initially clean Mo(110) with 4.8 F atoms added per nm², recoil ejection of F from the surface, 5.613 eV primary knock-on atom F in the topmost position, 3 F–Mo bonds to the slab, directed along the normal toward vacuum, 0.84 nm² cell, 0 K, one simulation; r2SCAN molecular dynamics (remark: the fragment may still share charge with the slab where its flight was stopped); potential energy gain after 7.32 fs: 0.84 eV; potential energy gain after 15.6 fs: 2.14 eV; potential energy gain after 23.72 fs: 3.06 eV; potential energy gain after 35.4 fs: 3.84 eV; potential energy gain after 49.33 fs: 4.24 eV; potential energy gain after 62.14 fs: 4.40 eV